ordered Ba<sub>0.5</sub>Sr<sub>0.5</sub>Zr<sub>0.5</sub>Ti<sub>0.5</sub>O<sub>3</sub> (Pmm2, No. 25), +4.5% isotropic strain within the (001) plane
functional: DFT-r2SCAN
remark: doubtful
shortest distance from O to its first shell of neighbours: 1.811 Å

CdZn<sub>5</sub>O<sub>6</sub> (Cm, No. 8)
functional: DFT (LDA)
shortest distance from O to its first shell of neighbours: 1.918 Å
longest distance from O to its first shell of neighbours: 2.148 Å

SiGe3O8 (C2)
functional: DFT-PBEsol
shortest distance from O to its first shell of neighbours: 1.629 Å
longest distance from O to its first shell of neighbours: 1.758 Å

ordered YTa<sub>0.5</sub>Nb<sub>0.5</sub>O<sub>4</sub> (C2, No. 5)
functional: DFT-PBEsol
shortest distance from O to its first shell of neighbours: 1.850 Å
longest distance from O to its first shell of neighbours: 1.940 Å

TaNbO<sub>5</sub> (P2/m, No. 10)
functional: DFT-PBEsol
shortest distance from O to its first shell of neighbours: 1.868 Å
longest distance from O to its first shell of neighbours: 2.144 Å

NaVO<sub>2</sub> (C2/m, No. 12)
functional: DFT-PBEsol
shortest distance from O to its first shell of neighbours: 2.009 Å
longest distance from O to its first shell of neighbours: 2.050 Å

Mg4SnZnO6 (P2/m)
functional: DFT-PBEsol
shortest distance from O to its first shell of neighbours: 2.043 Å
longest distance from O to its first shell of neighbours: 2.409 Å

NbTi3O8 (P2/m)
functional: DFT-PBE
shortest distance from O to its first shell of neighbours: 1.947 Å
longest distance from O to its first shell of neighbours: 2.047 Å

Bi<sub>2</sub>TaSbO<sub>8</sub> (Cm, No. 8)
functional: DFT-PBEsol
shortest distance from O to its first shell of neighbours: 1.889 Å
longest distance from O to its first shell of neighbours: 2.402 Å

ordered Cd<sub>0.5</sub>Zn<sub>0.5</sub>O (Cm, No. 8)
functional: DFT-PBE
shortest distance from O to its first shell of neighbours: 2.005 Å
longest distance from O to its first shell of neighbours: 2.261 Å

MgSn<sub>3</sub>Zn<sub>2</sub>O<sub>6</sub> (Pm, No. 6)
functional: PBE+D3(BJ)
shortest distance from O to its first shell of neighbours: 1.936 Å
longest distance from O to its first shell of neighbours: 2.299 Å

ordered Mo<sub>0.5</sub>W<sub>0.5</sub>O<sub>3</sub> (P4mm, No. 99), +3% axial strain along [100] at fixed cross-section
functional: DFT-PBEsol
remark: doubtful
shortest distance from O to its first shell of neighbours: 1.703 Å

InAl3O6 (Cm)
functional: DFT-PBE
shortest distance from O to its first shell of neighbours: 1.757 Å
longest distance from O to its first shell of neighbours: 2.203 Å

Ga2Al2GeO8 (Cm)
functional: DFT-PBEsol
shortest distance from O to its first shell of neighbours: 1.766 Å
longest distance from O to its first shell of neighbours: 2.059 Å

NaCrO<sub>2</sub> (C2/m, No. 12)
functional: DFT-PBEsol
shortest distance from O to its first shell of neighbours: 2.003 Å
longest distance from O to its first shell of neighbours: 2.003 Å

HfSi<sub>3</sub>O<sub>8</sub> (C2/m, No. 12)
functional: DFT-PBEsol
shortest distance from O to its first shell of neighbours: 1.761 Å
longest distance from O to its first shell of neighbours: 1.897 Å